First-principles data

amorphous In-Ga-Zn oxide (In:Ga:Zn = 1:1:4), Zn atom (bonded to 4 O; 2.92 Å from the defect) at an O vacancy (charge +2; the missing O was bonded to 2 In and 2 Zn; nearest metals Zn at 2.4 Å, In at 2.4 Å, In at 2.4 Å, Zn at 2.9 Å and Zn at 3.4 Å) by HSE06 on r2SCAN geometries (remark: such values missed their lab check; a learned potential made the glass) => ⁶⁷Zn quadrupolar coupling constant C_Q -21.0 MHz
amorphous Ga2O3, O atom (neighbours Ga at 1.85 Å (which has 3 O), Ga at 1.91 Å (5 O), Ga at 1.95 Å (5 O); 2.91 Å from the defect) at an O vacancy (charge +1; the missing O was bonded to 3 Ga; nearest metals Ga at 1.7 Å, Ga at 2.0 Å, Ga at 2.3 Å, Ga at 3.1 Å and Ga at 3.6 Å) by HSE06 on r2SCAN geometries (remark: a learned potential made the glass; this form is never the stable one in HSE06) => s-like net spin within the atom's PAW radius 0.006 electrons, atomic p spin population (PAW sphere) 0.054 electrons
fluorite-structured NiSi<sub>2</sub>(111)-Si surface with 1 Al adatom/cell, cut with its top layer 0.78 Å above the next (Ni) layer, 151 Å² surface cell by DFT (r2SCAN) => mean Ni-Al bond length at the interface with the substrate, added-atom bonds only 2.56 Å, mean Si-Al bond length at the interface with the substrate, added-atom bonds only 2.57 Å
bond scission in SiBr<sub>2</sub>I* yielding SiBrI* + Br* on Si-terminated TiSi(210) (axes chosen so that b < c < a) by rev-vdW-DF2 (remark: this method missed its lab check; the saddle is mainly another motion than the bond's breaking) => forward activation barrier from the adsorbed reactant 0.06 eV
MoOF3 adsorbed on Mo(111) by RPBE//rev-vdW-DF2 (remark: the same calculation in rev-vdW-DF2 missed its lab check; some starts fell apart, so it may be short-lived) => adsorption energy E<sub>ads</sub> (negative = bound) -4.08 eV, E<sub>f</sub> (vs. Mo(s), HF(g), H<sub>2</sub>O(g), H<sub>2</sub>(g)) -4.33 eV
oxygen-substituted layered hexagonal Al<sub>0.67</sub>Sc<sub>0.33</sub>N, held flat, with O on 12.5% of anion sites and charge-compensating vacancies on 4.17% of cation sites, stress-free, one quasi-random Al30Sc16N42O6 cell by HSE06 on r2SCAN+rVV10 geometries (remark: not checked against measurements) => energy relative to the wurtzite phase 84.1 meV per formula unit
a-HfO<sub>2</sub> (6.7 OH/nm²), reaction O-H* + Hf(NMe2)4 → O-Hf(NMe2)3* + HNMe2 (Hf(NMe2)4 = tetrakis(dimethylamido)hafnium) at a full inhibitor layer of butylphosphonic acid (bound by BuPO3H2 + OH* → PC4H10O3* + H2O; 3.3 per nm²), less one molecule per cell,, 1.19 nm² cell, gas at 10 Pa by transition-state theory on r2SCAN+rVV10 (remark: not checked against measurements; one patch of a glass that a learned potential made; other bonds change too; with estimated vibrations) => log10 of the net rate per site in s⁻¹ at 150 °C, for this reaction in the absence of competing ones 4.1, log10 of the net rate per site in s⁻¹ at 250 °C, for this reaction in the absence of competing ones 3.2, log10 of the net rate per site in s⁻¹ at 350 °C, for this reaction in the absence of competing ones 1.7
alpha-quartz SiO2 (P3221), Zn on Si's site, charge -1, spin 1/2, about C2 symmetry, nucleus: Zn with 4 O at 1.84 to 1.86 Å, part of the defect, 1.84 Å from the atom with the most spin by DD-PBE0 on HSE06 geometries => ⁶⁷Zn electric quadrupole coupling e²qQ/h -24.2 MHz, atomic spin population (Voronoi partitioning) 0.150 electrons